Simulation summary

- gas-phase dissociative ionization e⁻ + V(O)Me2 → V(O)Me + CH3⁺ + 2 e⁻: B2GP-PLYP-D3(BJ)//ωB97X-D3(BJ) (remark: not checked against measurements) E<sub>th</sub> (thermochemical, 0 K) 12.41 eV
- the gas-phase dissociative ionization e⁻ + CH2BrI → CH2Br⁺ + I + 2 e⁻: ωB97M-V//ωB97X-D3(BJ) E<sub>th</sub> (thermochemical, 0 K) 10.64 eV
- H-loss channel forming AlH<sub>2</sub>(CO)⁻ in DEA to gaseous AlH<sub>3</sub>(CO): CCSD(T)//ωB97X-D3(BJ) (remark: not checked against measurements; spin-contaminated) E<sub>th</sub> (thermochemical, 0 K) 2.23 eV
- gas-phase dissociative electron attachment e⁻ + Ru(CO)4(CNMe) → Ru(CO)3(CNMe)⁻ + CO, CNMe: methyl isocyanide: ωB97M-V//ωB97X-D3(BJ) (remark: not checked against measurements) E<sub>th</sub> (thermochemical, 0 K) 0.19 eV
- F⁻ formation from gaseous FeF(CO)<sub>3</sub> by electron-induced ion-pair dissociation, leaving Fe(CO)<sub>3</sub>⁺: ωB97M-V//ωB97X-D3(BJ) (remark: not checked against measurements; a ground state's spin is unsure) E<sub>th</sub> (thermochemical, 0 K) 7.97 eV
- gas-phase EI fragmentation pathway Al(O)H + e⁻ → AlO + H⁺ + 2e⁻: r²SCAN-D4//ωB97X-D3(BJ) (remark: not checked against measurements) E<sub>th</sub> (thermochemical, 0 K) 16.56 eV
- H-loss channel forming ZnH⁻ in DEA to gaseous ZnH<sub>2</sub>: PBE0-D3(BJ)//ωB97X-D3(BJ) (remark: not checked against measurements) E<sub>th</sub> (thermochemical, 0 K) 2.44 eV
- the gas-phase dissociative electron attachment e⁻ + Sn(OtBu)2 → Sn(OtBu)⁻ + OtBu: r²SCAN-D4//ωB97X-D3(BJ) (remark: not checked against measurements) E<sub>th</sub> (thermochemical, 0 K) 2.39 eV
- gas-phase dissociative electron attachment e⁻ + Al(SiMe3)Cl2 → AlCl2 + SiMe3⁻: PBE0-D3(BJ)//ωB97X-D3(BJ) (remark: not checked against measurements) E<sub>th</sub> (thermochemical, 0 K) 2.27 eV
- gas-phase dissociative electron attachment e⁻ + NiCp → Ni⁻ + Cp: ωB97M-V//ωB97X-D3(BJ) (remark: not checked against measurements) E<sub>th</sub> (thermochemical, 0 K) 1.87 eV
- the gas-phase dissociative electron attachment e⁻ + PH(iPr) → PH⁻ + iPr: ωB97M-V//ωB97X-D3(BJ) (remark: not checked against measurements) E<sub>th</sub> (thermochemical, 0 K) 1.66 eV
- gas-phase dissociative electron attachment e⁻ + InHMe2 → InMe2 + H⁻: r²SCAN-D4//ωB97X-D3(BJ) (remark: not checked against measurements) E<sub>th</sub> (thermochemical, 0 K) 2.21 eV
- the gas-phase dissociative ionization e⁻ + In(C5Me5)Me → In(C5Me5)⁺ + CH3 + 2 e⁻: r²SCAN-D4//ωB97X-D3(BJ) (remark: not checked against measurements) E<sub>th</sub> (thermochemical, 0 K) 7.05 eV
- Cl-loss channel forming W(OH)⁻ in DEA to gaseous WCl(OH): B2GP-PLYP-D3(BJ)//ωB97X-D3(BJ) (remark: not checked against measurements; a ground state's spin is unsure) E<sub>th</sub> (thermochemical, 0 K) 4.17 eV
- the gas-phase dissociative ionization e⁻ + SnMe3(GeH3) → SnMe3 + GeH3⁺ + 2 e⁻: r²SCAN-D4//ωB97X-D3(BJ) (remark: not checked against measurements) E<sub>th</sub> (thermochemical, 0 K) 10.79 eV
- the gas-phase dissociative electron attachment e⁻ + Si(SiCl3) → Si + SiCl3⁻: ωB97M-V//ωB97X-D3(BJ) (remark: not checked against measurements) E<sub>th</sub> (thermochemical, 0 K) -0.22 eV
- TaCl<sub>5</sub>⁻ + CO⁺ ion-pair channel of gas-phase TaCl<sub>5</sub>(CO) under electron impact: r²SCAN-D4//ωB97X-D3(BJ) (remark: not checked against measurements) E<sub>th</sub> (thermochemical, 0 K) 11.94 eV
- gas-phase dissociative ionization e⁻ + RhMe(CO) → RhMe + CO⁺ + 2 e⁻: B2GP-PLYP-D3(BJ)//ωB97X-D3(BJ) (remark: not checked against measurements; a ground state's spin is unsure) E<sub>th</sub> (thermochemical, 0 K) 16.39 eV
- the gas-phase dissociative ionization e⁻ + Hf(SiMe3)(OMe)3 → Hf(SiMe3)(OMe)2 + OCH3⁺ (rearranged) + 2 e⁻: B2GP-PLYP-D3(BJ)//ωB97X-D3(BJ) (remark: not checked against measurements) E<sub>th</sub> (thermochemical, 0 K) 12.77 eV
- gas-phase electron-impact dissociative ionization e + HfH<sub>2</sub>Cl<sub>2</sub> → HfHCl<sub>2</sub>⁺ + H + 2e: CCSD(T)//ωB97X-D3(BJ) (remark: not checked against measurements) E<sub>th</sub> (thermochemical, 0 K) 10.89 eV
- gas-phase dissociative ionization e⁻ + SiMe2(OSiH3) → SiMe(OSiH3) + CH3⁺ + 2 e⁻: ωB97M-V//ωB97X-D3(BJ) (remark: not checked against measurements) E<sub>th</sub> (thermochemical, 0 K) 11.92 eV
- gas-phase dissociative ionization e⁻ + TiCl3(NHtBu) → TiCl2(NHtBu) + Cl⁺ + 2 e⁻: r²SCAN-D4//ωB97X-D3(BJ) (remark: not checked against measurements) E<sub>th</sub> (thermochemical, 0 K) 17.38 eV
- gas-phase dissociative electron attachment e⁻ + InHEt2 → InEt2 + H⁻: B2GP-PLYP-D3(BJ)//ωB97X-D3(BJ) (remark: not checked against measurements) E<sub>th</sub> (thermochemical, 0 K) 2.37 eV
- gas-phase dissociative electron attachment e⁻ + Hf(NMe2)2(OEt) → Hf(NMe2)2⁻ + OEt: r²SCAN-D4//ωB97X-D3(BJ) (remark: not checked against measurements; a structure keeps a stray imaginary mode) E<sub>th</sub> (thermochemical, 0 K) 4.87 eV
- the gas-phase dissociative ionization e⁻ + ZnCl2(NH3) → ZnCl(NH3) + Cl⁺ + 2 e⁻: PBE0-D3(BJ)//ωB97X-D3(BJ) (remark: not checked against measurements) E<sub>th</sub> (thermochemical, 0 K) 17.56 eV
- gas-phase dissociative electron attachment e⁻ + iPr → CH3CH⁻ + CH3, parent molecule: isopropyl radical: PBE0-D3(BJ)//ωB97X-D3(BJ) (remark: not checked against measurements) E<sub>th</sub> (thermochemical, 0 K) 3.95 eV
- gas-phase electron-impact reaction e + Li(O<sub>2</sub>CH) → Li + O<sub>2</sub>CH⁺ + 2e with rearrangement of the cation: PBE0-D3(BJ)//ωB97X-D3(BJ) (remark: not checked against measurements) E<sub>th</sub> (thermochemical, 0 K) 12.70 eV
- the gas-phase dissociative electron attachment e⁻ + PH(iPr) → P(iPr)⁻ + H: r²SCAN-D4//ωB97X-D3(BJ) (remark: not checked against measurements) E<sub>th</sub> (thermochemical, 0 K) 2.44 eV
- gas-phase electron-impact dissociative ionization e + SnH<sub>2</sub>Cl<sub>2</sub> → SnH<sub>2</sub>Cl⁺ + Cl + 2e: PBE0-D3(BJ)//ωB97X-D3(BJ) (remark: not checked against measurements) E<sub>th</sub> (thermochemical, 0 K) 11.70 eV
- the gas-phase dissociative electron attachment e⁻ + HfCl3(NMe2) → HfCl2(NMe2) + Cl⁻: B2GP-PLYP-D3(BJ)//ωB97X-D3(BJ) (remark: not checked against measurements) E<sub>th</sub> (thermochemical, 0 K) 1.82 eV
- gas-phase dissociative electron capture by Ir(allyl) producing allyl⁻ and a free Ir atom: r²SCAN-D4//ωB97X-D3(BJ) (remark: not checked against measurements; includes a large, rough spin-orbit shift) E<sub>th</sub> (thermochemical, 0 K) 2.74 eV
- gas-phase ion-pair formation e⁻ + APTES → CH3CH2OSi(O)(OCH2CH3)CH2CH2CH2NH2⁺ (rearranged) + C2H5⁻ + e⁻, parent molecule: (3-aminopropyl)triethoxysilane: B2GP-PLYP-D3(BJ)//ωB97X-D3(BJ) (remark: not checked against measurements) E<sub>th</sub> (thermochemical, 0 K) 8.21 eV